Computed values

ScIn₂S₄ (scandium indium sulfide) (Imma), at 300 K by r²SCAN (remark: metallic, and in good metals electrons carry most of the heat; the lattice part leaves out scattering by electrons, so may be too high) -> electronic thermal conductivity by Wiedemann Franz at 300 K 4.5 W/(m K), lattice thermal conductivity within one 100 nm grain (a) 1.4 W/(m K), lattice thermal conductivity within one 100 nm grain (b) 1.1 W/(m K), lattice thermal conductivity within one 100 nm grain (c) 1.2 W/(m K)
hexagonal Pd2Ge (P-62m), at 300 K by r²SCAN (remark: metallic, and in good metals electrons carry most of the heat; the lattice part leaves out scattering by electrons, so may be too high) -> electronic thermal conductivity by Wiedemann Franz at 300 K 44 W/(m K), lattice thermal conductivity (a) 1.0 W/(m K), lattice thermal conductivity (b) 1.0 W/(m K), lattice thermal conductivity (c) 1.4 W/(m K)
intermetallic CoGa₃ (P4₂/mnm), at 300 K by r²SCAN (remark: metallic, and in good metals electrons carry most of the heat; the lattice part leaves out scattering by electrons, so may be too high) -> electronic thermal conductivity by Wiedemann Franz at 300 K 10 W/(m K), lattice thermal conductivity within one 100 nm grain (a) 1.9 W/(m K), lattice thermal conductivity within one 100 nm grain (b) 1.9 W/(m K), lattice thermal conductivity within one 100 nm grain (c) 1.2 W/(m K)
Zr₃AlN (zirconium aluminum nitride) (Cmcm), at 300 K by r²SCAN (remark: metallic, and in good metals electrons carry most of the heat; the lattice part leaves out scattering by electrons, so may be too high) -> electronic thermal conductivity by Wiedemann Franz at 300 K 23 W/(m K), lattice thermal conductivity (a) 18 W/(m K), lattice thermal conductivity (b) 12 W/(m K), lattice thermal conductivity (c) 17 W/(m K)
α-Ta5Si3 (I4/mcm), at 300 K by r²SCAN (remark: metallic, and in good metals electrons carry most of the heat; the lattice part leaves out scattering by electrons, so may be too high) -> electronic thermal conductivity by Wiedemann Franz at 300 K 9.9 W/(m K), lattice thermal conductivity (a) 12 W/(m K), lattice thermal conductivity (b) 12 W/(m K), lattice thermal conductivity (c) 11 W/(m K) [experimental value: thermal conductivity 9.96 W/(m K) (293 K)]
NiPt3Si4 (P21/m), at 300 K by r²SCAN (remark: metallic, and in good metals electrons carry most of the heat; the lattice part leaves out scattering by electrons, so may be too high) -> electronic thermal conductivity by Wiedemann Franz at 300 K 32 W/(m K), lattice thermal conductivity 4.3 W/(m K), isotopically pure lattice thermal conductivity 4.4 W/(m K), lattice thermal conductivity in 100 nm grains 3.0 W/(m K), lattice thermal diffusivity 1.7 mm²/s, isochoric heat capacity 2.60 MJ/(m³ K), heat capacity weighted anharmonic linewidth percent of frequency 1.9
A15 Nb₃Si, at 300 K by r²SCAN (remark: metallic, and in good metals electrons carry most of the heat; the lattice part leaves out scattering by electrons, so may be too high) -> electronic thermal conductivity by Wiedemann Franz at 300 K 6.5 W/(m K), lattice thermal conductivity 14 W/(m K), isotopically pure lattice thermal conductivity 14 W/(m K), lattice thermal conductivity in 100 nm grains 7.4 W/(m K), lattice thermal diffusivity 5.9 mm²/s, isochoric heat capacity 2.33 MJ/(m³ K), heat capacity weighted anharmonic linewidth percent of frequency 2.1
L12 TaRh₃ (Pm-3m), at 300 K by r²SCAN (remark: metallic, and in good metals electrons carry most of the heat; the lattice part leaves out scattering by electrons, so may be too high) -> electronic thermal conductivity by Wiedemann Franz at 300 K 87 W/(m K), lattice thermal conductivity 23 W/(m K), isotopically pure lattice thermal conductivity 23 W/(m K), lattice thermal conductivity in 100 nm grains 17 W/(m K), lattice thermal diffusivity 8.6 mm²/s, isochoric heat capacity 2.72 MJ/(m³ K), heat capacity weighted anharmonic linewidth percent of frequency 0.35
ordered TiGe₀.₅Si₁.₅ (C222₁), at 300 K by r²SCAN (remark: metallic, and in good metals electrons carry most of the heat; the lattice part leaves out scattering by electrons, so may be too high) -> electronic thermal conductivity by Wiedemann Franz at 300 K 58 W/(m K), lattice thermal conductivity 11 W/(m K), isotopically pure lattice thermal conductivity 12 W/(m K), lattice thermal conductivity in 100 nm grains 6.2 W/(m K), lattice thermal diffusivity 4.5 mm²/s, isochoric heat capacity 2.52 MJ/(m³ K), heat capacity weighted anharmonic linewidth percent of frequency 0.58
Pd3B (Pnma), at 300 K by r²SCAN (remark: metallic, and in good metals electrons carry most of the heat; the lattice part leaves out scattering by electrons, so may be too high) -> electronic thermal conductivity by Wiedemann Franz at 300 K 50 W/(m K), lattice thermal conductivity (a) 4.1 W/(m K), lattice thermal conductivity (b) 2.8 W/(m K), lattice thermal conductivity (c) 3.2 W/(m K)
Zr₃O (zirconium oxide) (R32), at 300 K by r²SCAN (remark: metallic, and in good metals electrons carry most of the heat; the lattice part leaves out scattering by electrons, so may be too high) -> electronic thermal conductivity by Wiedemann Franz at 300 K 7.2 W/(m K), lattice thermal conductivity (a) 10 W/(m K), lattice thermal conductivity (b) 10 W/(m K), lattice thermal conductivity (c) 12 W/(m K)
monoclinic cobalt monogermanide (C2/m), at 300 K by r²SCAN (remark: metallic, and in good metals electrons carry most of the heat; the lattice part leaves out scattering by electrons, so may be too high) -> electronic thermal conductivity by Wiedemann Franz at 300 K 49 W/(m K), lattice thermal conductivity within one 100 nm grain (a) 2.5 W/(m K), lattice thermal conductivity within one 100 nm grain (b) 4.1 W/(m K), lattice thermal conductivity within one 100 nm grain (c) 3.6 W/(m K)
intermetallic RhIn₃ (P4₂/mnm), at 300 K by r²SCAN (remark: metallic, and in good metals electrons carry most of the heat; the lattice part leaves out scattering by electrons, so may be too high) -> electronic thermal conductivity by Wiedemann Franz at 300 K 10 W/(m K), lattice thermal conductivity 1.1 W/(m K), isotopically pure lattice thermal conductivity 1.1 W/(m K), lattice thermal conductivity in 100 nm grains 0.92 W/(m K), lattice thermal diffusivity 0.59 mm²/s, isochoric heat capacity 1.81 MJ/(m³ K), heat capacity weighted anharmonic linewidth percent of frequency 4.4
hcp aluminum (P6₃/mmc), at 300 K by r²SCAN (remark: metallic, and in good metals electrons carry most of the heat; the lattice part leaves out scattering by electrons, so may be too high) -> electronic thermal conductivity by Wiedemann Franz at 300 K 300 W/(m K), lattice thermal conductivity within one 100 nm grain (a) 10 W/(m K), lattice thermal conductivity within one 100 nm grain (b) 10 W/(m K), lattice thermal conductivity within one 100 nm grain (c) 8.5 W/(m K)
L12 VRh₃, at 300 K by r²SCAN (remark: metallic, and in good metals electrons carry most of the heat; the lattice part leaves out scattering by electrons, so may be too high) -> electronic thermal conductivity by Wiedemann Franz at 300 K 70 W/(m K), lattice thermal conductivity 17 W/(m K), isotopically pure lattice thermal conductivity 17 W/(m K), lattice thermal conductivity in 100 nm grains 14 W/(m K), lattice thermal diffusivity 6.0 mm²/s, isochoric heat capacity 2.89 MJ/(m³ K), heat capacity weighted anharmonic linewidth percent of frequency 0.72
intermetallic Ti₂Cu (I4/mmm), at 300 K by r²SCAN (remark: metallic, and in good metals electrons carry most of the heat; the lattice part leaves out scattering by electrons, so may be too high) -> electronic thermal conductivity by Wiedemann Franz at 300 K 28 W/(m K), lattice thermal conductivity 7.9 W/(m K), isotopically pure lattice thermal conductivity 8.0 W/(m K), lattice thermal conductivity in 100 nm grains 6.0 W/(m K), lattice thermal diffusivity 3.1 mm²/s, isochoric heat capacity 2.52 MJ/(m³ K), heat capacity weighted anharmonic linewidth percent of frequency 2.1